formula	space group	case	method	result
GaAl$_3$As$_4$	#8	Ge atom occupying a Ga lattice site (Ge$_{\mathrm{Ga}}$) (site 1 of 2), 1 in 4	DFT-r2SCAN	substitutional energy 1.7 eV
EuCoRuSi2	I-4m2	-	DFT-PBEsol	crystallographic density D$_x$ 7.703 g cm⁻³; average distance from each atom to its closest neighbor 2.477 angstrom; Ru–neighbour distance averaged over the 4 closest atoms 2.315 angstrom; Co–neighbour distance averaged over the 4 closest atoms 2.315 angstrom
BaCo2N2	I4/mcm	(101) surface, 5.0 Å film	vdW-DF2	work function φ 3.6 eV
MgPt$_2$Ga	#194	-	PET-OMat-S (machine-learned potential)	G$_{VRH}$ 37.70 GPa; E$_{VRH}$ 102.8 GPa; elastic constant C$_{11}$ 190.9 GPa; elastic constant C$_{12}$ 103.4 GPa; elastic constant C$_{13}$ 98.89 GPa; elastic constant C$_{33}$ 158.5 GPa